| crystal | space group | case | method | remark | result |
|---|---|---|---|---|---|
| anatase TiO2 | I41/amd | interstitial Zn | DD-RSH-CAM | a lower state may be missing; this method missed its lab check | charge-state transition level (2+/+) referenced to the VBM 4.24 eV; charge-state transition level (2+/+) under the CBM 0.42 eV |
| β-Ga2O3 (C2/m) with 4.17% Hf occupancy of the Ga sublattice (N_Hf = 1.6×10²¹ cm⁻³) | - | neutral dopant in a periodic supercell, site coordinated by 6 O, undoped r2SCAN lattice parameters, Cs site symmetry, without SOC | TASK on r2SCAN geometries | not checked against measurements | Fermi level relative to the conduction band minimum in the rigid-band model of the undoped host with the same number of electrons 1.279 eV; density of states at the Fermi energy for a rigid-band model of the pristine host with equal electron density 2.4e+21 per eV per cm³ |
| interstitial O at the coincidence interface of C54 TiSi2(001) with Ru(0001) | - | solute areal density 1/(0.79 nm²), lattice-matched with 1:3 surface cells at a relative rotation of 29.9°, Ru lattice strained 2% and 1.4%, lattice parameters ordered a < b < c | DFT (r2SCAN) | this method missed its lab check; an idealized interface, with no sites tried inside the Ru; the conductor would break within itself first | Rice-Wang change in work of separation per solute atom, solute on the TiSi2 fracture surface (negative if embrittling) -2.32 eV; change in Griffith work of interfacial separation due to the solute, per unit area, solute on the TiSi2 free surface after cleavage -0.47 J/m^2 |
| gaseous CHFCl⁻ | - | singlet, anion of: chlorofluoromethyl radical | ωB97X-D3(BJ) | - | ω_1 (harmonic, 6 modes in ascending order) 283 cm^-1; ω_2 (harmonic, 6 modes in ascending order) 477 cm^-1; ω_3 (harmonic, 6 modes in ascending order) 862 cm^-1; ω_4 (harmonic, 6 modes in ascending order) 1107 cm^-1; ω_5 (harmonic, 6 modes in ascending order) 1328 cm^-1; ω_6 (harmonic, 6 modes in ascending order) 2872 cm^-1 |
| low-density non-crystalline InGaZnO4 (mass density 5.53 g/cm³) | - | O atom (bonded to 3 In and 1 Zn; 3.28 Å from the defect) at an O vacancy (charge +2; the missing O was bonded to 2 Ga and 3 Zn; nearest metals Zn at 2.1 Å, Ga at 2.2 Å, Zn at 2.4 Å, Zn at 2.4 Å and Ga at 2.8 Å) | DFT (r2SCAN) | such values missed their lab check; a learned potential made the glass; includes a lasting rearrangement of the glass | ¹⁷O NMR quadrupolar coupling parameter C_Q 1.57 MHz; η (EFG) 0.53 |
| pristine Ru(0001) | - | C atom (bonded to 3 H and Pt, and to Ru of the surface; one of 2 alike) of intact adsorbed Pt(MeCp)Me3, adsorbed at an areal density of 0.99/nm² | r2SCAN+rVV10 | partly dissociated, with a bond stretched by over 18%; at best metastable, as a reacted form is lower | min. C-H bond distance 1.09 Å; length of the longest carbon–hydrogen bond 1.17 Å; d_C-Pt 2.10 Å; bond length between adsorbate C and surface Ru 2.42 Å; z coordinate relative to the highest non-hydrogen atom of the slab without adsorbate 2.4 Å |
| initially bare β-Si3N4(10-10), after adsorbing 4.5 Cl per nm² | - | 1.32 nm² cell | r2SCAN+rVV10 | a rebuilt layer, which a real surface needn't reach; from a provisional projection | mean Cl-Si ICOHP for added chlorine bonded to 1 Si -7.89 eV; ⟨ICOBI⟩(Cl–Si), added Cl, CN_Si = 1 0.90 |
| diamond cubic Si | - | N_Si–Ni_i pair, charge +1, Cs symmetry, local vibrational mode: the only one found about its light atoms | DFT (r2SCAN) | the structure may be metastable in r2SCAN; further local modes may be missing | harmonic ¹⁴N → ¹⁵N isotope shift for the defect N atom -17.7 cm^-1 |
| α-cristobalite SiO2(101) with 4.9 single silanols per nm² | - | reaction Ge-O-H* + HfCl4 → Ge-O-HfCl3* + HCl (next cycle's ligand exchange; following O-H* + GeCl4 → O-GeCl3* + HCl and then O-GeCl3* + H2O → O-GeCl2(OH)* + HCl and then O-GeCl2(OH)* + H2O → O-GeCl(OH)2* + HCl and then O-GeCl(OH)2* + H2O → O-Ge(OH)3* + HCl; the grafted Ge is bonded to one O of the surface), 1.63 nm² cell | r2SCAN+rVV10 | not checked against measurements | reactant adsorption energy (negative if bound) -1.49 eV; reaction energy with both reactants and products at infinite separation -0.27 eV; overall reaction energy at the best site found, separated reactants to separated products -0.59 eV; energy of the adsorbed products relative to the separated reactants, before desorption -0.79 eV; E_des of the gaseous product 0.52 eV |
| bare Cu(111) versus amorphous SiO2 with 4.1 OH per nm² | - | initial uptake of MoCl5 after the inhibitor butylphosphonic acid (100 Pa; a full layer wherever it stays), precursor at 10 Pa | transition-state theory on optB88-vdW//r2SCAN+rVV10 (no better than guessing on published processes) | r2SCAN+rVV10 missed its lab check on sticking probabilities; first steps on ideal surfaces, not a film's selectivity; one patch of a glass that a learned potential made; the limits are for a further step that takes 1 s or no time; the slab has a lower form; this approach missed its lab check on selectivity; uptake on Cu(111) is rough; uptake on SiO2 is rough | lower limit of the common logarithm of the Cu(111)-to-SiO2 uptake-rate ratio at 250 °C -29.4; lower limit of the common logarithm of the Cu(111)-to-SiO2 uptake-rate ratio at 400 °C -23.1; lower limit of the common logarithm of the Cu(111)-to-SiO2 uptake-rate ratio at 550 °C -18.8; upper bound on log10 of the uptake-rate ratio, Cu(111) to SiO2, at 250 °C -27.1; upper bound on log10 of the uptake-rate ratio, Cu(111) to SiO2, at 400 °C -21.0; upper bound on log10 of the uptake-rate ratio, Cu(111) to SiO2, at 550 °C -17.2 |
| periodic stack of TiO2 and HfO2 (110) layers sharing one rutile lattice | - | repeat unit of 1 then 3 cation planes, zero applied stress, Pm symmetry, ideal rutile parent-cell axes, a ≤ b | DFT (LDA) | not checked against measurements; the cell is polar, so this may be a frozen ferroelectric's response; undoped rutile TiO2 comes out much too soft | P_ionic from formal oxidation states 9.4 μC/cm2 |
| the aqueous cleavage of the Si-O bond of Si(CH3)3-OSiH3 (a cluster model of a low-k organosilicate) by NH2OH (by its O) | - | 3 further explicit waters, etchant at 1 mol/L, associative path | LC-ωPBE-D3(BJ)/SMD//B3LYP-D4 | this method missed its lab check | free energy of activation ΔG_act (25 °C, max. rise from reactants or any prior minimum) 110.5 kJ mol⁻¹; log10 of the pseudo-first-order Eyring rate constant per bond in s⁻¹ at 25 °C and 1 mol/L etchant -6.6 |
| aqueous protolytic equilibrium [Ce(HO2)(H2O)6]²⁺ ⇄ [Ce(HO2)(OH)(H2O)5]⁺ + H⁺ | - | ligand, in any protonation state: peroxide | PBE0-D3(BJ)/SMD//B3LYP-D4 with 12 explicit outer waters | the same calculation in ωB97M-V/SMD missed its lab check; the method's mean absolute error on like measurements is 2.2 log units | pK_a at 25 °C 5.9 |
| protolytic equilibrium [WO2(H2PO4)(OH)(H2O)2] ⇌ [WO2(HPO4)(OH)(H2O)2]⁻ + H⁺ in aqueous medium | - | ligand, in any protonation state: phosphate | ωB97M-V/C-PCM//B3LYP-D4 with no outer waters and a literature proton hydration energy | the same calculation in ωB97M-V/SMD missed its lab check | pK_a at 25 °C -2.0 |
| bare Cu(111) | - | reaction AlMe2(OiPr) → C5H12AlO* + H* (by C-H scission; AlMe2(OiPr) = isopropoxodimethylaluminium) at a full inhibitor layer of butanethiol (bound by BuSH → C4H9S* + ½ H2; 6.1 per nm²), less one molecule per cell,, 1.48 nm² cell | r2SCAN+rVV10 | an unconfirmed saddle; the inhibitors move aside, over an unknown barrier | partial charge of the reacting C atom at the transition state from Bader analysis -0.88 e; partial charge of the reacting H atom at the transition state from Bader analysis -0.15 e |
| bare (-111)-oriented monoclinic HfO2 surface | - | recoil ejection of O from the surface, oxygen at the very top of the slab, attached through 2 O–Hf bonds, recoiling perpendicularly outward, 0 K, 1.31 nm² cell | DFT (r2SCAN) | on a coarse k-mesh that may miss the band edges | computed energy gap of the slab prior to the recoil event 4.60 eV |
| the gas-phase oxidative addition CoCl2 + SiH4 → CoH(SiH3)Cl2 | - | - | ωB97M-V//ωB97X-D3(BJ) | this method missed its lab check on transition metals' reaction enthalpies; a species has a lower, rearranged form; a species is a high-lying sextet, not what would really form | enthalpy change from reactants to products at 298 K 320.2 kJ mol⁻¹; ΔrG(100 °C, 1 bar) 353.2 kJ mol⁻¹; ΔrG(200 °C, 1 bar) 362.2 kJ mol⁻¹; ΔrG(300 °C, 1 bar) 370.8 kJ mol⁻¹; ΔrG(400 °C, 1 bar) 379.3 kJ mol⁻¹ |
| Si-site Al at the coincidence heterointerface of CoSi2(111) (Si termination) with Ru(0001) | - | A = 0.86 nm² per solute, coincidence lattice of 7:13 surface meshes, azimuthal rotation 5.2°, Ru strained by 2% and 2% | RPBE | the same calculation in r2SCAN missed its lab check; an idealized interface, with no sites tried inside the Ru; the conductor would break within itself first | Rice-Wang change in work of separation per solute atom, solute on the CoSi2 fracture surface (negative if embrittling) 0.24 eV |
| N(CH3)2 adsorbed on the Si-terminated TaSi2(10-12) surface | - | - | rev-vdW-DF2 | - | nearest-neighbour N_ads–Si_surf distance 1.84 Å; nearest-neighbour N_ads–Ta_surf distance 2.35 Å; carbon–hydrogen bond length in the adsorbate 1.10 Å; longest C–N bond in the adsorbed species 1.49 Å |
| amorphous multicomponent oxide with In, Ga and Zn cations in a mole ratio of 2:1:1 | - | O atom (bonded to 1 In, 1 Ga and 1 Zn; 3.27 Å from the defect) at interstitial H (charge -1; as H on metal; nearest metals Zn at 1.6 Å, Ga at 1.8 Å, In at 3.0 Å, In at 3.2 Å and Zn at 3.3 Å) | DFT (r2SCAN) | such values missed their lab check; a learned potential made the glass; usually not the lowest form at this charge | ¹⁷O NMR quadrupolar coupling parameter C_Q 4.76 MHz; η (EFG) 0.58 |
| fluorinated m-ZrO2(-111) with 18.0 F/nm² | - | reaction ZrBr* + 3 F* → Zr vacancy + ZrF3Br(g) at a top Zr atom (originally bonded to already come out onto the surface, 6.4 Å from its site, and has 6 F), 1.33 nm² cell of a rebuilt version of the surface | rev-vdW-DF2//r2SCAN+rVV10 | not checked against measurements; a state may be metastable; the surface has many rebuilt forms, and lower ones may exist; the surface is metastable, as it has a lower form | etch product desorption energy 1.98 eV |
| gaseous MoCl4(NEt2) | - | name: tetrachloro(diethylamido)molybdenum | B2GP-PLYP-D3(BJ)//ωB97X-D3(BJ) | not checked against measurements; spin-contaminated | vertical detachment energy of the anion 3.80 eV |
| pristine W(110) | - | surface W atom (bonded to 10 W, and to O of the adsorbate; level with the adsorbate-free surface's top heavy atom; one of 4 alike) beside reacted O2 (split into 2 × O (on W)), adsorbed at an areal density of 0.88/nm² | PBEsol ΔSCF on r2SCAN+rVV10 geometries | its lab check passed, but had no case like this; other products may be lower | W 4f7/2 binding energy (referenced to the Fermi level, calibrated to one measured line) 31.42 eV; W 4f7/2 BE shift from the substrate signal 0.03 eV |
| TiO2 (rutile) | - | (001) film clamped to the lattice of MoO2, space group I-4, the ideal rutile cell's axes a ≤ b, single domain at 0 K and fixed strain | DFT (LDA) | the same calculation in r2SCAN+rVV10 missed its lab check; undoped rutile TiO2 comes out much too soft | effective out-of-plane k value over ±1 MV/cm 95.3; electric-field-induced polarisation normal to the film plane at 1 MV/cm 8.35 μC/cm2; energy-storage density W at 1 MV/cm normal to the film 4.18 J/cm³ |
| YPt2Si | Pnma | r2SCAN structure, axes c < b < a | r2SCAN + Boltzmann transport with a constant mean free path | not checked against measurements | transverse Lorentz-force magnetoresistance Δρ/ρ (mean over three axes, B × MFP = 100 T nm) 1.5 %; transverse Lorentz-force magnetoresistance Δρ/ρ (mean over three axes, B × MFP = 1000 T nm) 48 %; ordinary (orbital) longitudinal magnetoresistance averaged over three axes at a field–mean-free-path product of 100 T nm 0.98 %; ordinary (orbital) longitudinal magnetoresistance averaged over three axes at a field–mean-free-path product of 1000 T nm 26 % |
| gas-phase dissociative ionization e⁻ + BMeI → BI + CH3⁺ + 2 e⁻ | - | - | ωB97M-V//ωB97X-D3(BJ) | not checked against measurements | thermochemical threshold at 0 K 12.71 eV |
| gas-phase reaction Si(CH3)2(N(CH3)2)2 + Si(NH2)4 → Si(CH3)2(N(CH3)2)(NHSi(NH2)3) + HN(CH3)2 | - | second reactant: a molecular model of an amino group; surface modeled: silicon nitride | r2SCAN-D4//ωB97X-D3(BJ) | not checked against measurements | enthalpy barrier at 298 K with respect to the free reactants on the singlet potential energy surface 126.7 kJ mol⁻¹ |
| ordered Hf0.5Zr0.5O2 | Pc, monoclinic | V_Zr center, polar orthorhombic phase, Hf and Zr in alternate (001) planes, charge -1, spin 1/2, about C1 symmetry, nucleus: Hf with 7 O at 2.05 to 2.32 Å, 4.18 Å from the atom with the most spin | hybrid DFT (HSE06) | the state is in doubt | integrated spin magnetization in the atom's Voronoi volume 0.000 electrons |
| neutral Al atom interacting with a neutral Cd atom in vacuum | - | most stable electronic state found, E = 0 for the dissociated atoms | scalar-relativistic MP2 | not checked against measurements | interaction energy ΔE_int at 1.8 Å 4.313 eV; interaction energy ΔE_int at 2 Å 1.784 eV; interaction energy ΔE_int at 2.2 Å 0.552 eV; interaction energy ΔE_int at 2.4 Å -0.008 eV; interaction energy ΔE_int at 2.6 Å -0.220 eV |
| MoO2Cl2 on clean TiN(100) | - | associative (non-dissociative) adsorption at 0.86 nm⁻² | r2SCAN+rVV10 | - | shortest interfacial Cl-Ti bond, adsorbate Cl to substrate Ti 2.46 Å; shortest interfacial Mo-N bond, adsorbate Mo to substrate N 2.02 Å; shortest interfacial O-Ti bond, adsorbate O to substrate Ti 1.92 Å; largest change in d(Mo–Cl) from the free to the adsorbed molecule 0.289 Å; largest change in d(Mo–O) from the free to the adsorbed molecule 0.183 Å |
| vapor-phase elimination of atomic O from TiOI to give TiI | - | - | ωB97M-V//ωB97X-D3(BJ) | not checked against measurements; unsure, as CCSD(T) disagrees | ΔE_diss(0 K) 6.95 eV |
| Cu(C3H2O4)(OH)²⁻ ion in water solution | - | T-shaped, singlet, ligand bound by 2 carboxyl O; ligand, in any protonation state: malonate | ωB97M-V/SMD//B3LYP-D4 with no outer waters | - | intrinsic atomic orbital partial charge on copper 0.68 e; intrinsic atomic orbital charge on the malonate ligand -1.85 e; IAO charge on the hydroxide ligand -0.83 e; max q_IAO(H) 0.365 e |